DFT results

Experimentally, undoped ZnTiO3 (R-3) has a band gap of 3.1 eV. With SCAN+rVV10, we obtain for an In substitutional on Zn in LiNbO3-type zinc metatitanate (1 in every 8 substituted) a computed widest gap near the Fermi level of 3.197 eV and a computed gap between filled and empty levels of 0.000 eV. With TM, we obtain for Y2LuAlO6 in R-3 a computed widest gap near the Fermi level of 4.105 eV and a computed gap between filled and empty levels of 4.105 eV. With DFT-HSE06, we obtain for I substituting for Te in Pb4SSe2Te in P2/m (1 in 4) a computed widest gap near the Fermi level of 0.665 eV and a computed gap between filled and empty levels of 0.000 eV. Calculations on a Se substitutional on S (site 3 of 5) in a sheet of Mo3S5Te (1 in every 15 substituted) with DFT-HSE06 yield a computed widest gap near the Fermi level of 2.123 eV and a computed gap between filled and empty levels of 2.123 eV.